Calculated properties

Formula & Symmetry & Theory & Maximum longitudinal piezoelectric modulus e [C m⁻²] & Largest longitudinal piezoelectric charge coefficient [pC/N] & Maximum shear piezoelectric response d$_{shear}$ [pC/N] & Magnitude of the hydrostatic piezoelectric coefficient d$_h$ [pC/N] & Longitudinal piezoelectric g constant maximised over direction [mV m/N] & Maximum thickness-mode electromechanical coupling coefficient k_t² [%] \\
\hline
AlLa$_3$S$_6$ & Cmc2$_1$, no. 36 & r2SCAN+rVV10 and r2SCAN & 0.11 & 1.5 & 3.8 & 1.7 & 13.0 & 0.1 \\
Al$_{11}$ZnLaO$_{19}$ & P6$_3$mc, no. 186 & r2SCAN & 0.53 & 1.8 & 1.8 & 1.1 & 17.0 & 0.8 \\
ZnCu$_2$SiSe$_2$S$_2$ & Fmm2, no. 42 & r2SCAN & 0.16 & 1.6 & 1.8 & 1.3 & 19.1 & 0.3 \\
NbScSi$_2$O$_8$ & I$\bar{4}$m2, no. 119 & r2SCAN & 0.61 & 2.6 & 5.7 & 0.0 & 19.7 & 0.7 \\
AlAgSiS$_4$ & I$\bar{4}$, no. 82 & r2SCAN & 0.23 & 4.5 & 9.0 & 0.0 & 67.6 & 1.0 \\
Mo$_3$Bi$_{10}$O$_{24}$ & C2, no. 5 & r2SCAN & 0.41 & 3.9 & 8.9 & 3.6 & 13.8 & 0.6 \\
RuZnLaSrO$_6$ & Pc, no. 7 & r2SCAN and HSE06 & 0.29 & 1.9 & 3.2 & 0.8 & 8.8 & 0.2 \\
AlInS$_3$ & Cmc2$_1$, no. 36 & r2SCAN+rVV10 and r2SCAN & 0.72 & 10.4 & 21.7 & 4.3 & 87.7 & 3.8 \\